Calculated properties

amorphous oxide with a metal composition of In:Ga:Zn = 2:2:1, O atom (bonded to 2 In and 2 Ga; to 2 In and 1 Ga without the defect; 3.28 Å from the defect) at interstitial H (charge +1; as a hydroxyl; nearest metals Ga at 2.3 Å, Ga at 2.4 Å, Ga at 2.6 Å, Zn at 2.7 Å and In at 2.7 Å) by r²SCAN (remark: not checked against measurements; a learned potential made the glass; without the cell's charged background, about 0.2 eV higher per unit of positive charge; with the core hole its sign may differ) => initial-state O 1s binding-energy shift (relative to its element's mean in the defect-free film) 0.83 eV, initial-state O 1s binding-energy shift (relative to the same atom without the defect) 0.48 eV
amorphous oxide with a metal composition of In:Ga:Zn = 4:2:3, O atom (bonded to 1 In and 3 Zn; 3.91 Å from the defect) at an O vacancy (charge +2; the missing O was bonded to 2 In and 2 Zn; nearest metals In at 2.2 Å, Zn at 2.3 Å, Zn at 2.4 Å, In at 2.5 Å and In at 3.4 Å) by r²SCAN (remark: not checked against measurements; a learned potential made the glass; without the cell's charged background, about 0.2 eV higher per unit of positive charge; with the core hole its sign may differ) => initial-state O 1s binding-energy shift (relative to its element's mean in the defect-free film) 0.32 eV, initial-state O 1s binding-energy shift (relative to the same atom without the defect) 0.06 eV